Simulation summary

Crystal & Space group & System & Method & Remark & Result \\
\hline
MgO (magnesium oxide) & Fm-3m, #225 & pair made of an O monovacancy and B on the Mg site (V_O–B_Mg), charge +3, atom: B with 3 O at 1.40 to 1.41 Å and 3 Mg at 2.45 to 2.46 Å, part of the defect & r²SCAN ΔSCF & such values missed their lab check, which had only other elements & ΔEB(B 1s) relative to B_Mg (q = +1) 0.63 eV; initial-state component of the B 1s XPS chemical shift, referenced to boron substituting for magnesium in the +1 charge state 0.62 eV; B 1s XPS shift due to final-state effects (referenced to boron substituting for magnesium in the +1 charge state) 0.01 eV \\
BN & F-43m & C on N's site next to Si on B's site, charge 0, atom: B with 1 C at 1.55 Å and 3 N at 1.56 to 1.59 Å, 1.5 Å from the defect & PBEsol ΔSCF on r²SCAN geometries & such values missed their lab check, which had only other elements & B 1s BE shift vs. pristine crystal -1.04 eV \\